First-principles data

We ran N12 on CrPt<sub>7</sub> (I4/mmm, no. 139) (uniaxial strain ε = -3% along [001]) and found that its electronic density of states near the Fermi level (within about 0.2 eV) is 1.393 states/eV per atom, its spin polarization near E<sub>F</sub> is 35.26 % and its maximum site-projected spin moment is 2.404 Bohr magnetons.
When SbGaSe<sub>2</sub>Te (R3m, no. 160) is calculated with rev-vdW-DF2 (remark: doubtful: the average over energy may be far from the value at the Fermi level itself, and can even change the other way), the electronic density of states near the Fermi level (within about 0.2 eV) is 0.327 states/eV per atom.
When Fe<sub>2</sub>Pd<sub>3</sub>Ni<sub>3</sub> (Pmmm, no. 47) is calculated with DFT (LDA), the electronic density of states near the Fermi level (within about 0.2 eV) is 0.819 states/eV per atom, the spin polarization near E<sub>F</sub> is -61.84 % and the maximum site-projected spin moment is 3.087 Bohr magnetons.
When In<sub>3</sub>N<sub>2</sub>As (I4/mmm, no. 139) is calculated with DFT-r2SCAN, the electronic density of states near the Fermi level (within about 0.2 eV) is 0.245 states/eV per atom.
When D019 WCo3 (P63/mmc) (-1.2% biaxial strain in the (0001) plane) is calculated with DFT-r2SCAN, the electronic density of states near the Fermi level (within about 0.2 eV) is 0.576 states/eV per atom, the spin polarization near E<sub>F</sub> is 15.74 % and the maximum site-projected spin moment is 0.750 Bohr magnetons.
We ran DFT-r2SCAN on Sb2RuFeO6 (Cm) (-4.5% uniaxial strain along [100]) and found that its electronic density of states near the Fermi level (within about 0.2 eV) is 0.303 states/eV per atom, its spin polarization near E<sub>F</sub> is -99.81 %, its maximum site-projected spin moment is 4.048 Bohr magnetons, its energy relative to the unstrained structure is 9.036 meV atom⁻¹ and its uniaxial stress (tension positive) is -4.620 GPa.
When RuPt (Pm-3m, no. 221) (with the lattice vectors of RuAl) is calculated with optB88-vdW, the electronic density of states near the Fermi level (within about 0.2 eV) is 1.257 states/eV per atom, the avg. Fermi velocity v<sub>F</sub> is 4.435 10⁵ m/s, the c<sub>11</sub> is 266.1 GPa, the c<sub>12</sub> is 488.5 GPa and the c<sub>44</sub> is 255.0 GPa.
When B2 NiTi (Pm-3m) is calculated with WC, the electronic density of states near the Fermi level (within about 0.2 eV) is 1.353 states/eV per atom and the avg. Fermi velocity v<sub>F</sub> is 3.475 10⁵ m/s.
We ran HSE03 on MnFe3Co2Pt4 (Pmm2) and found that its electronic density of states near the Fermi level (within about 0.2 eV) is 0.316 states/eV per atom, its spin polarization near E<sub>F</sub> is -35.51 % and its maximum site-projected spin moment is 3.902 Bohr magnetons.
When Au<sub>4</sub>Bi<sub>3</sub>Sb (I4/mmm, no. 139) is calculated with DFT-r2SCAN, the electronic density of states near the Fermi level (within about 0.2 eV) is 0.480 states/eV per atom.
We ran DFT-HSE06 on CdGe<sub>3</sub>C<sub>2</sub> (P3m1, no. 156) and found that its electronic density of states near the Fermi level (within about 0.2 eV) is 0.210 states/eV per atom.
When CuBi (Pmma) (-1% biaxial strain in the (001) plane) is calculated with rev-vdW-DF2 (remark: doubtful), the electronic density of states near the Fermi level (within about 0.2 eV) is 0.341 states/eV per atom.
When NbAu2 (P6/mmm) (-3% biaxial strain in the (11-20) plane) is calculated with DFT-r2SCAN, the electronic density of states near the Fermi level (within about 0.2 eV) is 0.287 states/eV per atom, the energy relative to the unstrained structure is 40.33 meV atom⁻¹ and the avg. in-plane stress (+ = tension) is -13.43 GPa.
When Ba<sub>2</sub>Ag<sub>4</sub>In<sub>3</sub>Ga (P-4m2, no. 115) is calculated with DFT-PBEsol (remark: doubtful), the electronic density of states near the Fermi level (within about 0.2 eV) is 0.676 states/eV per atom.
We ran DFT-PBEsol on Nb<sub>2</sub>Fe<sub>3</sub>Pt<sub>3</sub> (Pmmm, no. 47) and found that its electronic density of states near the Fermi level (within about 0.2 eV) is 0.646 states/eV per atom, its spin polarization near E<sub>F</sub> is -56.34 % and its maximum site-projected spin moment is 2.249 Bohr magnetons.
When ZrFe2 (Fd-3m) is measured, the ordered moment is 1.56 μB (MgCu2 type, for Fe). We ran r²SCAN+rVV10 on cubic Laves phase ZrFe<sub>2</sub> and found that its electronic density of states near the Fermi level (within about 0.2 eV) is 0.535 states/eV per atom, its spin polarization near E<sub>F</sub> is 0.56 % and its maximum site-projected spin moment is 2.250 Bohr magnetons.
When Pd<sub>3</sub>TeSe<sub>5</sub> (R3, no. 146) is calculated with rev-vdW-DF2, the electronic density of states near the Fermi level (within about 0.2 eV) is 0.451 states/eV per atom.
When Au<sub>3</sub>Cu<sub>7</sub> (C2/m, no. 12) (+2.4% uniaxial deformation along [100], cell otherwise fixed) is calculated with DFT-HSE06, the electronic density of states near the Fermi level (within about 0.2 eV) is 0.223 states/eV per atom.
When MnPtNi<sub>4</sub> (Cmmm, no. 65) is calculated with DFT-HSE06, the electronic density of states near the Fermi level (within about 0.2 eV) is 0.286 states/eV per atom, the spin polarization near E<sub>F</sub> is -27.86 % and the maximum site-projected spin moment is 4.170 Bohr magnetons.
We ran MVS on AlB2-type TaB<sub>2</sub> (P6/mmm, no. 191) (uniaxial strain ε = -1% along [0001]) and found that its electronic density of states near the Fermi level (within about 0.2 eV) is 0.342 states/eV per atom and its avg. Fermi velocity v<sub>F</sub> is 8.571 10⁵ m/s.
We ran WC on Pt<sub>3</sub>S<sub>3</sub>TeSe<sub>2</sub> (Cm, no. 8) (+1.6% (001) biaxial strain, out-of-plane dimension fixed) and found that its electronic density of states near the Fermi level (within about 0.2 eV) is 0.159 states/eV per atom.
We ran r²SCAN+SOC on LaSr<sub>3</sub>Pd (I4mm, no. 107) (remark: doubtful: the average over energy may be far from the value at the Fermi level itself, and can even change the other way) and found that its electronic density of states near the Fermi level (within about 0.2 eV) is 0.986 states/eV per atom.
When VP<sub>4</sub> (C2/c, no. 15) is calculated with DFT-r2SCAN, the electronic density of states near the Fermi level (within about 0.2 eV) is 0.454 states/eV per atom.
When Cr<sub>2</sub>PdB<sub>2</sub> (Immm, no. 71) is calculated with r²SCAN-L (remark: not the ground state; doubtful), the electronic density of states near the Fermi level (within about 0.2 eV) is 0.673 states/eV per atom.